formula	symmetry	system	theory	remark	result
alpha-quartz GeO2	P3121	interstitial Pd	DD-RSH-CAM	a lower state may be missing; less sure for a partly filled d or f shell; the carriers may be the host's own; a charge may not be stable; the host's gap may be too wide; this method missed its lab check	(+4/+3) CTL above the VBM 0.53 eV; (+4/+3) CTL below the CBM 7.85 eV
Ge-I	-	Vac_{Ge}-Si_{Ge}, net spin 1 μB at charge -1 and 2 μB at charge -2	HISS	the spin is unsure; the pair isn't bound at some charges; this method missed its lab check	(−1/−2) CTL above the VBM 0.46 eV; (−1/−2) CTL below the CBM 0.60 eV
zinc blende ZnSe	F-43m	Vac_{Zn}-Vac_{Zn}, in its lowest form at each charge	r2SCAN	the pair may not be bound; not checked against measurements	(−2/−3) CTL above the VBM 1.01 eV; pressure derivative of the (-2/-3) level position above the valence-band maximum -36 meV/GPa; rate of change with pressure of EC − ET for the (-2/-3) level 102 meV/GPa
4H-SiC	P6_3mc	Mg_{Si}-Be_{Si}, on the hexagonal site of Si and the hexagonal site of Si, net spin 1 μB at charge -1 and 0 μB at charge -2, in a metastable form at charge -2	HISS	the spin is unsure; this method missed its lab check	(−1/−2) CTL above the VBM 1.39 eV; (−1/−2) CTL below the CBM 2.29 eV
Al2SbAs	P-4m2	Cu_{i}, an ordered alloy	DD-RSH-CAM	a lower state may be missing; spin-orbit coupling matters here, and is left out; a less sure level; may be too deep; less sure for a partly filled d or f shell; this method missed its lab check	(+1/0) CTL above the VBM 1.34 eV; (+1/0) CTL below the CBM 0.09 eV
Dy2O3	Ia-3	Ru_{i}	r2SCAN with HSE06 band edges	a lower state may be missing; less sure for a partly filled d or f shell; the host's gap may be too narrow	(+2/+1) CTL above the VBM 3.60 eV; (+2/+1) CTL below the CBM 1.85 eV; (+1/0) CTL above the VBM 4.14 eV; (+1/0) CTL below the CBM 1.32 eV; (0/−2) CTL above the VBM 4.73 eV; (0/−2) CTL below the CBM 0.72 eV
HfZrO4	Pc	H_{i}-W_{Hf}, net spin 2 μB at charge +1 and 1 μB at charge 0, in a metastable form at charge 0	DD-r2SCAN	a lower electronic state was found	(+1/0) CTL above the VBM 5.30 eV; (+1/0) CTL below the CBM 1.03 eV
zinc blende CdTe	F-43m	Ti_{Cd}, net spin 1 μB at charge +1 and 2 μB at charge 0	r2SCAN	this method missed its lab check	(+1/0) CTL above the VBM 0.67 eV; (+1/0) CTL below the CBM 0.50 eV
β-Ga2O3	-	Vac_{O}-C_{O}, on the O site with 4 Ga neighbours at a mean 2.01 Å and the O site with 3 Ga neighbours at a mean 1.87 Å, net spin 1 μB at charge -1 and 0 μB at charge -2, in a metastable form at charge -1	HISS	one charge is never the lowest (negative U); this method missed its lab check	(−1/−2) CTL above the VBM 3.79 eV; (−1/−2) CTL below the CBM 1.60 eV
zinc-blende AlP	F-43m	interstitial K	HSE06 + a hydrogenic model with r2SCAN's band mass	a lower state may be missing; this method missed its lab check	(+1/0) CTL above the VBM 2.23 eV; (+1/0) CTL below the CBM 0.05 eV
wurtzite AlN	-	H_{i}-Sc_{Al}, net spin 1 μB at charge 0 and 0 μB at charge -1	HSE06	one charge is never the lowest (negative U)	(0/−1) CTL above the VBM 2.06 eV; (0/−1) CTL below the CBM 3.53 eV
C	Fd-3m	C_{i}-B_{C}, in its lowest form at each charge	r2SCAN	-	(+1/0) CTL above the VBM 0.63 eV; pressure derivative of the (+1/0) level position above the valence-band maximum 3 meV/GPa; rate of change with pressure of EC − ET for the (+1/0) level 2 meV/GPa
Ga7AlAs8	F-43m	Au_{Ga}, an ordered alloy, on the 4a site with 4 As neighbours at a mean 2.46 Å	r2SCAN with HSE06 band edges	spin-orbit coupling matters here, and is left out; less sure for a partly filled d or f shell	(−1/−2) CTL above the VBM 0.95 eV; (−1/−2) CTL below the CBM 0.54 eV
alpha-Sb2Te3	-	Sr_{Sb}	r2SCAN+rVV10 with HSE06 band edges + a hydrogenic model with r2SCAN's band mass	an unsure finite-size correction; spin-orbit coupling matters here, and is left out; this method missed its lab check	(0/−1) CTL above the VBM 0.00 eV; (0/−1) CTL below the CBM 0.43 eV
alpha-quartz SiO2	-	Zr_{Si}-S_{O}, net spin 1 μB at charge +3 and 0 μB at charge +2, in a metastable form at charge +3	r2SCAN	it has rearranged away from the named sites; an unsure charge correction; one charge would lose its carrier to a band; this method missed its lab check	(+3/+2) CTL above the VBM -0.67 eV; (+3/+2) CTL below the CBM 7.28 eV
Al7BN8	Cm	Pt on B's site, an ordered alloy	G0W0 from r2SCAN + r2SCAN relaxation energies	spin-orbit coupling matters here, and is left out; less sure for a partly filled d or f shell; the host's gap may be too narrow; not converged with the cell's size; not checked against measurements	(0/−1) CTL above the VBM 2.62 eV; (−1/−2) CTL above the VBM 3.41 eV; (−2/−3) CTL above the VBM 4.23 eV